Calculated properties

α-cristobalite SiO2(101) with 4.9 single silanols per nm², band of the torsion of OH bonded to Si (one mode per cell) at the reacting site before the step O-Ru(C5H5)(CO)2* + H2O → O-Ru(OH)(CO)2* + CpH (earlier: RuCpEt(CO)2 binds at O-H and loses Et as C2H6), 1.6 nm² cell | rev-vdW-DF2 (remark: not checked against measurements; less sure, as it couples to atoms that were held) | surface-normal component of the infrared intensity per cell 5.1 km/mol